Calculated properties

Crystal & Symmetry & Case & Functional & Result \\
\hline
TiO2-II & Pbcn & +1% biaxial strain in the (010) plane & Buckingham (force field) & strain energy 2.349 meV per atom; avg. in-plane stress (+ = tension) 3.718 GPa \\
orthorhombic lead zirconate titanate 50/50 & #25 & +0.5% biaxial strain parallel to (010) & PBE & strain energy 0.212 meV per atom; avg. in-plane stress (+ = tension) 0.668 GPa \\
rhombohedral Li$_{8}$HfO$_{6}$ & #148 & -1.5% biaxial strain parallel to (0001) & PBEsol & strain energy 2.708 meV per atom; avg. in-plane stress (+ = tension) -3.386 GPa \\
monoclinic ordered Sn$_{0.5}$Si$_{0.5}$O$_{2}$ & #7 & +1% biaxial strain parallel to (001) & TPSS & strain energy 0.502 meV per atom; avg. in-plane stress (+ = tension) 0.774 GPa \\
TiSnS4 & - & sheet, +1.2% biaxial strain in its plane & PET-MAD-S 1.6 (machine-learned potential) & strain energy 2.979 meV per atom; mean in-plane 2D stress (positive = tensile) 1.060 N/m \\
monoclinic ordered Cd$_{0.75}$Hg$_{0.25}$Te & #8 & -0.5% biaxial strain parallel to (010) & PBEsol & strain energy 0.400 meV per atom; avg. in-plane stress (+ = tension) -0.304 GPa \\
HfZrN$_{2}$Br$_{2}$ & - & two-dimensional structure, uniaxial strain ε$_{yy}$ = +6%, y in-plane and ⊥ shortest lattice vector & PET-MAD-S 1.6+D3(BJ) (machine-learned potential) & strain energy 25.31 meV per atom; uniaxial stress as force per unit width (positive for tension) 7.062 N/m \\
orthorhombic silicon(IV) oxide & #70 & [001] axis strained by +3.6%, remaining dimensions unchanged & non-SCC DFTB (tight binding) & strain energy 10.29 meV per atom; longitudinal stress in uniaxial tension (+) or compression (−) 6.947 GPa \\